DFT-PBEsol gives a sheet of 1T-PtSe2 (2 layers) an ionization potential of 4.84 eV.
DFT-PBE predicts that Ag4CaCdN2I2 (#139) has an average DOS within approximately ±0.4 eV of the Fermi level of 0.039 states/eV per atom, a G_H of 14.22 GPa, an aggregate Young's modulus Y (VRH) of 39.65 GPa and a maximum phonon frequency at Γ (simulation cell) of 397.7 1/cm.